Calculated properties

Compound & Space group & Case & Functional & Remark & Result \\
\hline
InGaAl2N4 & P-42m & -1% biaxial strain in the (001) plane & GGA-PBEsol & - & total energy per atom referenced to zero strain 1.771 meV atom⁻¹; average in-plane stress (tensile positive) -2.372 GPa \\
indium nitride (InN) & - & under uniaxial strain of -1.6% in the [11-20] direction & r²SCAN & - & total energy per atom referenced to zero strain 2.010 meV atom⁻¹; σ (uniaxial, tension positive) -2.574 GPa \\
Nb2W3Mo4 & P-3m1 & +1% biaxial strain in the (0001) plane, other dimensions held & PET-MAD-S 1.6 (machine-learned potential) & - & total energy per atom referenced to zero strain 4.365 meV atom⁻¹; average in-plane stress (tensile positive) 4.240 GPa \\
CoNiTe2O2 & P4mm & +1.2% biaxial strain in the (001) plane & GGA-PBEsol & doubtful & total energy per atom referenced to zero strain 2.852 meV atom⁻¹ \\